When gaseous ZnI2⁺ (doublet, cation of: zinc diiodide) is calculated with ωB97X-D3(BJ), the shortest centre–ligand Zn–I bond distance is 2.351 Å, the maximum Zn–I distance (central atom to ligand) is 2.553 Å and the I–Zn–I angle is 180 °.